Crystal, Symmetry, Case, Theory, Electron effective mass [m₀]
C₁₀H₄Br₂N₄S₄, P2₁/c, at 2 GPa, HSE06+D3(BJ), 1.40
ZnMg₂O₃, P2₁/m, -, HSE06 hybrid DFT, 0.34